With PBEsol, we obtain for Nb<sub>6</sub>CN<sub>2</sub> (P-3m1) (-1% (0001) biaxial strain) (remark: doubtful: the average over energy may be far from the value at the Fermi level itself, and can even change the other way) a density of states within about 0.2 eV of the Fermi level of 0.415 states/eV per atom.

With PW91, we obtain for Nb<sub>2</sub>TaZrN<sub>4</sub> (Pmm2) (+2.4% (001) biaxial strain) a density of states within about 0.2 eV of the Fermi level of 0.372 states/eV per atom.

Calculations on WSnS<sub>4</sub> (P2/m) (at 1 gigapascals) with rev-vdW-DF2 yield a density of states within about 0.2 eV of the Fermi level of 0.276 states/eV per atom.

Calculations on L12 Pt<sub>3</sub>Pd with PBE yield a density of states within about 0.2 eV of the Fermi level of 1.875 states/eV per atom.